Computed values

## SrLiAuGeS2Se2 (P1)
GGA-PBEsol results
remark: doubtful: the cell and its end members may not have kept one structure
excess enthalpy over a mechanical mixture of C2 SrLi2GeS2Se2 and C2 SrAu2GeS2Se2: 19.98 meV atom⁻¹